{"formula": "tetragonal AlFe2", "sg": "I4/mmm", "case": "(101) facet, 13.6 Å film", "xc": "r²SCAN", "surface energy per unit area [J/m^2]": 2.3}
{"formula": "tetragonal NiIr2Sc3", "sg": "P4/mmm", "case": "(101) facet, 12.0 Å film", "xc": "GGA-PBEsol", "surface energy per unit area [J/m^2]": 2.2}
{"formula": "rhombohedral Ca6Ba", "sg": "R-3", "case": "(10-10) facet, 14.2 Å film", "xc": "optPBE-vdW", "remark": "doubtful: it includes the strain energy of another functional's geometry", "surface energy per unit area [J/m^2]": 0.5}
{"formula": "ZrTa2Al4", "sg": "I4/mmm", "case": "(101) surface, 8.4 Å film", "xc": "EAM (force field)", "surface energy per unit area [J/m^2]": 1.2}
{"formula": "tetragonal Cu2Ba3O6", "sg": "I4/mmm", "case": "(101) facet, 7.7 Å film", "xc": "r²SCAN", "remark": "doubtful: it includes the strain energy of another functional's geometry", "surface energy per unit area [J/m^2]": 0.7}
{"formula": "hexagonal Ni3Ti3Ge2Si", "sg": "P-62m", "case": "(10-10) facet, 21.3 Å film", "xc": "BEEF-vdW", "remark": "doubtful: it includes the strain energy of another functional's geometry", "surface energy per unit area [J/m^2]": 2.2}
{"formula": "cubic SrNaAs", "sg": "F-43m", "case": "(110) facet, 7.6 Å film", "xc": "revTPSS", "remark": "doubtful: it includes the strain energy of another functional's geometry", "surface energy per unit area [J/m^2]": 0.6}
{"formula": "orthorhombic Al6CuRu3", "sg": "Amm2", "case": "(010) facet, 6.5 Å film", "xc": "HSE", "remark": "doubtful: it includes the strain energy of another functional's geometry", "surface energy per unit area [J/m^2]": 1.8}
{"formula": "rhombohedral Y4SeS2", "sg": "R-3m", "case": "(10-11) facet, 6.6 Å film", "xc": "r²SCAN", "surface energy per unit area [J/m^2]": 1.1}
{"formula": "orthorhombic GaZn2LaGe", "sg": "Imm2", "case": "(010) facet, 8.6 Å film", "xc": "LDA", "remark": "doubtful: it includes the strain energy of another functional's geometry", "surface energy per unit area [J/m^2]": 1.1}
{"formula": "tetragonal SnCuAg2Te4", "sg": "I-42m", "case": "(100) facet, 9.2 Å film", "xc": "MACE-MPA-0 (machine-learned potential)", "surface energy per unit area [J/m^2]": 0.4}
{"formula": "orthorhombic SnZr3N", "sg": "Cmcm", "case": "(100) facet, 3.4 Å film", "xc": "PET-OMAD-S (machine-learned potential)", "surface energy per unit area [J/m^2]": 1.8}
{"formula": "In5P2As3", "sg": "C2", "case": "(100) surface, 4.7 Å film", "xc": "r2SCAN+SOC", "remark": "doubtful: it includes the strain energy of another functional's geometry", "surface energy per unit area [J/m^2]": 1.0}
{"formula": "monoclinic In4PdSr", "sg": "P2_1/m", "case": "(100) facet, 4.4 Å film", "xc": "HSE", "remark": "doubtful: it includes the strain energy of another functional's geometry", "surface energy per unit area [J/m^2]": 0.8}
{"formula": "ZrW2MoN2", "sg": "P4mm", "case": "(110) surface, 8.5 Å film", "xc": "rev-vdW-DF2", "remark": "doubtful: it includes the strain energy of another functional's geometry", "surface energy per unit area [J/m^2]": 2.1}
{"formula": "tetragonal Mo3V5", "sg": "P4/mmm", "case": "(110) facet, 10.7 Å film", "xc": "GGA-PBEsol", "surface energy per unit area [J/m^2]": 2.9}
{"formula": "orthorhombic MgSrGe", "sg": "Pnma", "case": "(001) facet, 4.2 Å film", "xc": "PET-MAD-S 1.6 (machine-learned potential)", "surface energy per unit area [J/m^2]": 0.6}
{"formula": "CsCl-type CaPd", "sg": "Pm-3m", "case": "(110) surface, 9.8 Å film", "xc": "r2SCAN+D3(BJ)-ATM", "surface energy per unit area [J/m^2]": 0.9}
{"formula": "orthorhombic MgBaF4", "sg": "Cmcm", "case": "(010) facet, 14.4 Å film", "xc": "r2SCAN+SOC", "surface energy per unit area [J/m^2]": 0.3}
{"formula": "tetragonal CrMo2W", "sg": "P4/mmm", "case": "(110) facet, 8.7 Å film", "xc": "HSE", "remark": "doubtful: it includes the strain energy of another functional's geometry", "surface energy per unit area [J/m^2]": 3.5}
{"formula": "cubic PuB12", "sg": "Fm-3m", "case": "(001) facet, 7.4 Å film", "xc": "r²SCAN", "remark": "doubtful: it includes the strain energy of another functional's geometry", "surface energy per unit area [J/m^2]": 4.1}
{"formula": "orthorhombic CdBeSe2", "sg": "Pna2_1", "case": "(010) facet, 11.9 Å film", "xc": "MACE-MPA-0+D3(BJ) (machine-learned potential)", "surface energy per unit area [J/m^2]": 0.5}
{"formula": "monoclinic Sr3Si2As4", "sg": "C2/c", "case": "(001) facet, 12.4 Å film", "xc": "mBEEF", "remark": "doubtful: it includes the strain energy of another functional's geometry", "surface energy per unit area [J/m^2]": 0.4}
{"formula": "monoclinic Sn2Ag2Ba3", "sg": "C2/m", "case": "(010) facet, 4.9 Å film", "xc": "GGA-PBEsol", "surface energy per unit area [J/m^2]": 0.6}